Calculated properties

## SiHCl3 + H2O2 → SiCl3OOH + H2 (gas-phase protonolysis)
ωB97M-V//ωB97X-D3(BJ) results
remark: this method missed its lab check on activation energies
enthalpic barrier at 298 K from infinitely separated reactants along the singlet reaction path: 136.2 kJ mol⁻¹

## the gas-phase reaction Zn(NEt2)2 + H2S → Zn(NEt2)(SH) + HNEt2
ωB97M(2)//PBE0-D3(BJ) results
remark: not checked against measurements; the reactants first form a complex; the barrier from the reactants' complex may be much higher
single-step enthalpy barrier at 298 K from separated reactants: -2.4 kJ mol⁻¹

## gas-phase reaction SiHMe3 + NH3 → SiMe3(NH2) + H2
PBE0-D3(BJ) results
remark: not checked against measurements; the barrier from the reactants' complex may be much higher
single-step enthalpy barrier at 298 K from separated reactants: 161.1 kJ mol⁻¹
ΔS_act at 298 K, 1 bar (one step, reactants at infinite separation): -144 J/(mol K)

## gas-phase reaction Al(NEt2)3 + NH3 → Al(NH2)(NEt2)2 + HNEt2
PBE0-D3(BJ) results
remark: not checked against measurements; the saddle lies below the separated products; the reactants first form a complex; the barrier from the reactants' complex may be much higher
single-step enthalpy barrier at 298 K from separated reactants: -41.2 kJ mol⁻¹
ΔS_act at 298 K, 1 bar (one step, reactants at infinite separation): -172 J/(mol K)